DFT results

LAK on r²SCAN geometries run on a-InGaZnO4 cooled at a rate of 270 × 10¹² K/s, O atom (bonded to 3 In and 1 Ga; 3.66 Å from the defect) at interstitial H (charge -1; as H on metal; nearest metals Ga at 1.6 Å, Ga at 2.3 Å, In at 2.5 Å, Ga at 3.0 Å and Ga at 3.2 Å) (remark: such values missed their lab check; a learned potential made the glass; usually not the lowest form at this charge) finished: oxygen-17 quadrupolar coupling C_Q = -3.14 MHz
r²SCAN on r²SCAN+rVV10 geometries run on amorphous SiO2 with 4.1 OH per nm², C atom (bonded to H, C and N; one of 2 alike) of intact adsorbed 1,3-dimethylimidazol-2-ylidene, coverage 0.69 per nm² (remark: one small patch, and a learned potential made the glass; the surface is metastable, as it has a lower form; at best metastable, as a reacted form is lower) finished: ground-state QTAIM charge of C = 0.39 e, Bader atomic charge q(C) in the core-hole final state, hole charge counted = -0.78 e, change in adsorbate Bader electron population from the ground state to the core-hole state (overestimates electron transfer) = 0.11
harmonic transition-state theory on optB88-vdW//rev-vdW-DF2 run on MoO(CH2CHCH2)(a) → Mo(CH2CHCH2)(a) + O(a) on the Mo(110) facet (remark: the same calculation in rev-vdW-DF2 missed its lab check on barriers) finished: log10 k_fwd (s⁻¹) at 200 °C = 4.6, log10 k_fwd (s⁻¹) at 300 °C = 6.1, log10 k_fwd (s⁻¹) at 400 °C = 7.2, log10(k_rev/s⁻¹) at 300 °C, per site at unit coverages = 6.8
r²SCAN+rVV10 run on amorphous Al2O3 with 7.2 OH per nm², reaction O-H* + MoO2Br2 → O-MoO2Br* + HBr at a full inhibitor layer of acetylacetone (enol) (bound by Hacac + OH* → C5H7O2* + H2O; 3.6 per nm²), less one molecule per cell,, 1.11 nm² cell (remark: not checked against measurements; one patch of a glass that a learned potential made; the slab has a lower form) finished: ΔE_r for forming the adsorbed products from the non-interacting reactants = -0.81 eV, overall energy change of reaction from isolated reactants to isolated products = -0.72 eV
PBEsol ΔSCF on r²SCAN+rVV10 geometries run on (2×2)-O/Ru(0001) (0.25 ML, hcp hollow), C atom (bonded to 3 H and C; one of 3 alike) of intact adsorbed AlEt3, θ = 0.99 nm⁻² (remark: its lab check passed, but had no case like this) finished: binding energy E_b of the carbon 1s level with respect to the Fermi energy after calibration to one experimental line = 283.83 eV
r²SCAN + T-matrix and Boltzmann transport run on diamond cubic Si [Fd-3m], B on Si's site, charge -1, no free-carrier scattering, 1e20 defects/cm³ (remark: this method missed its lab check on dopants that give free carriers) finished: mean inverse phonon lifetime at 1 THz from the defect mass difference alone = 0.0097 ns⁻¹, mean inverse phonon lifetime at 1.5 THz from the defect mass difference alone = 0.050 ns⁻¹, mean inverse phonon lifetime at 2 THz from the defect mass difference alone = 0.17 ns⁻¹, mean inverse phonon lifetime at 3 THz from the defect mass difference alone = 1.1 ns⁻¹, mean inverse phonon lifetime at 4 THz from the defect mass difference alone = 6.2 ns⁻¹, mean inverse phonon lifetime at 6 THz from the defect mass difference alone = 25 ns⁻¹
PBEsol at r²SCAN's lattice run on monoclinic hafnium oxide [P2_1/c, #14], nearest-neighbor Ca_{Hf}–N_{O} pair, charge state 0, 3-fold coordinated O site, C1 symmetry finished: N-O bond distance at the defect site = 1.370 Å